| Compound | Space group | System | Theory | Remark | Result |
|---|---|---|---|---|---|
| zinc-blende GaP | F-43m | tellurium-hydrogen pair (Te(P)–H(i)), charge 0, C3v symmetry, local vibrational mode: the 2nd highest of 2, a bend or wag of H across its bond to Ga, 2-fold degenerate | r²SCAN | the cell may be too small | mode kinetic energy fraction on the defect H 0.97 |
| layered hexagonal GaN alloyed with Mg and Ti (8.33% and 8.33% of the cation sublattice, respectively), flat layers imposed | - | on a wurtzite-phase (0001) template at -2% epitaxial strain, single quasirandom Ga40Mg4Ti4N48 supercell | PBEsol | not checked against measurements | energy above the wurtzite film 545.4 meV per formula unit |
| surface reaction Si3H8_ad → SiH3SiH2SiH2_ad + H_ad on Si-terminated Mo3Si(110) in the presence of 8.9 coadsorbed Cl per nm² | - | supercell area of 1.35 nm² | RPBE//rev-vdW-DF2 | the barrier may be too high, as the path starts above the reactants' lowest state; the saddle has no imaginary mode on a rigid slab; the layer rearranges into a higher form than its reference, and a lower one may exist; the barrier may be too low, as DFT didn't follow the whole path; the reactant is unbound in this method, so this means little | reaction barrier measured from the adsorbed reactant 2.59 eV |
| amorphous Al2O3 with 7.2 F per nm² | - | surface Al atom (bonded to F and 4 O, and to F of the adsorbate; 1.9 Å below the adsorbate-free surface's top heavy atom) beside intact adsorbed hexafluorobutadiene, coverage 0.90 per nm² | PBEsol ΔSCF on r2SCAN+rVV10 geometries | its lab check passed, but had no case like this; one small patch, and a learned potential made the glass; the surface is metastable, as it has a lower form | ΔBE(Al 2p3/2) vs. the substrate peak 0.80 eV |
| Be/Ti co-substituted wurtzite GaN with cation-site fractions of 16.7% Be and 16.7% Ti | - | stress-free, one Ga32Be8Ti8N48 SQS, homogeneous ferroelectric reversal along the path through the layered-hexagonal nonpolar reference | r2SCAN+rVV10 | this method missed its lab check; real films switch at far lower fields | Ec,int from the path's maximum slope, forward direction 25.1 MV/cm; intrinsic coercive field from max. dE/dP along the path, backward switching 25.4 MV/cm |
| bare r-TiO2(110) (r = rutile) | - | reaction Ti* + 2 Al(C2H5)3(g) → [2 Al in Ti's place, with 2 C2H5 adsorbed]* + Ti(C2H5)4(g) at a top Ti atom (originally bonded to 5 O), 1.15 nm² supercell | ωB97M-V//r2SCAN+rVV10 | not checked against measurements; a state may be metastable; sensitive to the slab's thickness; the new atom lies far from the old one's site | calculated reaction energy of the conversion reaction -2.66 eV |
| H-terminated Ge(100)-(2×1) (one H per dimer atom) | - | band of the N-C stretch of CH3 bonded to N (mixed with the C-C stretch of CH3 bonded to C; rock of CH3 bonded to C; one mode per cell) at the reacting site after the step Ge-H* + Hf(NEtMe)4 → Ge-NEtMe* + HfH(NEtMe)3, 1.3 nm² surface cell | r2SCAN+rVV10 | the product may have lower forms | band position (harmonic approximation) 999 cm^-1; harmonic vibrational frequency upon H-to-D isotopic substitution 832 cm^-1 |
| F_O in a-InGaZnO4 (cooling rate 3 K/ps) | - | original O-site coordination: Ga, Zn and In at 1.82, 1.91 and 2.07 Å, respectively | DD-PBE0 | a learned potential made the glass; not checked against measurements; one site in one model; one of its charges may have a lower form; the ion has left its site, so it's more like an interstitial near a neutral vacancy; includes a lasting rearrangement of the glass | (+/-) thermodynamic transition level below the conduction band edge -0.10 eV |
| amorphous SiO2 surface with 4.1 OH groups per nm² | - | band of the Hf-N stretch of N bonded to two C and Hf (mixed with the rock of CH3 bonded to N; symmetric N-C stretch of CH3 bonded to N; the higher in wavenumber of 2 such; one mode per cell) at the reacting site before the step O-H* + O-Hf(C5H5)(NMe2)2* → (O)2Hf(C5H5)(NMe2)* + HNMe2 (earlier: HfCp(NMe2)3 binds at O-H and loses NMe2 as HNMe2), 1.5 nm² surface cell | PBEsol | such values missed their lab check in r2SCAN+rVV10; one small patch, and a learned potential made the glass | band position (harmonic approximation) 529 cm^-1 |
| amorphous gallium zinc oxide (1:2 Ga:Zn) with one O replaced by N | - | 4-site average, replaced O surrounded by 1 Ga and 3 Zn | HSE06 | a learned potential made the glass; not checked against measurements, and a related check on crystals missed | O vacancy filling energy relative to ½N2 (q = 0 empty, q = -1 filled, EF at the CBM, negative if exothermic) 0.10 eV; O vacancy filling energy relative to ½N2 (q = +2 empty, q = -1 filled, EF at the CBM, negative if exothermic) -0.68 eV |
| the reaction CHCHCHCHC* → CCHCHCHC* + H* on Pt(111) | - | - | rev-vdW-DF2 | this method missed its lab check | reaction barrier measured from the adsorbed reactant 0.60 eV |
| extra Ni atom in OSG (SiCOH) with a CH3:Si ratio of 1:3 | - | Fermi energy at midgap | r²SCAN | not checked against measurements; the glass is a bond-switching model; a higher charge may be more stable | thermodynamically stable charge state 1 e |
| hafnon (HfSiO4) | - | aluminum-vacancy pair (Al(Si)–V(O)), energetically preferred configuration in each charge state | HSE06 | not checked against measurements | (+/0) thermodynamic transition level above the valence band edge 3.96 eV; pressure coefficient of the (+1/0) charge transition level with respect to the valence band edge -11 meV/GPa; d(EC − ET)/dp, +1/0 level 36 meV/GPa |
| bare (110)-oriented Mo | - | band of the C-H stretch of CH3 bonded to Mo and Si (the 2nd highest in wavenumber of 3 such; one mode per cell) at the reacting site before the step F* + SiMe3* → SiMe3F (earlier: SiMe3F dissociates at its bond to F), 1.1 nm² surface cell | PBEsol | such values missed their lab check in r2SCAN+rVV10 | band position (harmonic approximation) 2516 cm^-1 |
| amorphous multicomponent oxide with In, Ga and Zn cations in a mole ratio of 5:1:6 | - | O atom (bonded to 3 In and 1 Zn; 3.99 Å from the defect) at interstitial H (charge -1; as H on metal; nearest metals In at 1.9 Å, In at 2.1 Å, Zn at 2.7 Å, Zn at 2.9 Å and In at 3.1 Å) | r²SCAN | such values missed their lab check; a learned potential made the glass; usually not the lowest form at this charge | C_Q (e²qQ/h) of ¹⁷O -3.13 MHz; η (EFG) 0.22 |
| decomposition of adsorbed (CH3)2NNH2 to adsorbed N(CH3)2 and adsorbed NH2 on Ir(111) with 7.8 preadsorbed Cl atoms per nm² | - | supercell area of 1.03 nm² | harmonic transition-state theory on rev-vdW-DF2 | this method missed its lab check on clean surfaces' barriers; the barrier may be too high, as the path starts above the reactants' lowest state; the saddle has no imaginary mode on a rigid slab; the layer rearranges into a higher form than its reference, and a lower one may exist; the search may have missed a lower arrangement of the layer; may be too fast, as any rise to the separated fragments isn't counted | log10(kf/s⁻¹) at 200 °C -2.1; log10(kf/s⁻¹) at 300 °C 0.7; log10(kf/s⁻¹) at 400 °C 2.6 |